DFT results

With DD-PBE0 + transition-state theory with r²SCAN prefactors, we obtain for V_O defect in amorphous InGaZnO$_4$ generated with a cooling rate of 270 K/ps (168-atom sample no. 3) (remark: a learned potential made the glass; not checked against measurements; corrected for the glass's own relaxation) an activation energy of the defect's diffusivity (charge +2, 100 to 400 °C) of 1.30 eV and a log10 of the diffusivity's Arrhenius prefactor in cm²/s (charge +2, 100 to 400 °C) of -1.9.